rhombohedral CsTl2Sc3F12 in R-3m
functional: r²SCAN
CBM effective mass: 10.00 mₑ

monoclinic Cs3Y2NpS6 in C2/m
functional: r2SCAN+rVV10
CBM effective mass: 0.49 mₑ

monoclinic Mn3Ti(PO4)4 in Pm
functional: r2SCAN+U
CBM effective mass: 1.80 mₑ

defect chalcopyrite zinc indium telluride
functional: r2SCAN+rVV10
CBM effective mass: 0.16 mₑ

monoclinic BaZnIrO5 in C2/c
functional: r²SCAN
CBM effective mass: 1.70 mₑ

triclinic C28H32N2O4S4 in P-1
functional: r2SCAN+rVV10
CBM effective mass: 16.00 mₑ

monoclinic K2PbCd2Te4 in C2/m
functional: r2SCAN+rVV10
CBM effective mass: 0.34 mₑ

cubic LiVRhGa in F-43m
functional: r²SCAN
CBM effective mass: 0.66 mₑ

cubic VCoSi in F-43m
functional: r²SCAN
CBM effective mass: 0.44 mₑ

PtSe2 in R-3m
functional: r2SCAN+rVV10
CBM effective mass: 0.40 mₑ

orthorhombic RbMg2Cd2Sb3 in Pmmm
functional: r2SCAN+rVV10
CBM effective mass: 0.17 mₑ

triclinic LiPdH2F8 in P-1
functional: r2SCAN+rVV10
CBM effective mass: 9.10 mₑ

Cs2SrAs2O6 in R-3m
functional: r²SCAN
CBM effective mass: 0.79 mₑ

monoclinic Pb6LaO7Cl in C2/m
functional: r2SCAN+rVV10
CBM effective mass: 0.66 mₑ

monoclinic Tl3Dy2AcTe6 in C2/m
functional: r2SCAN+rVV10
CBM effective mass: 0.62 mₑ

monoclinic Tl3Sr2USe6 in C2/m
functional: r2SCAN+rVV10
CBM effective mass: 6.50 mₑ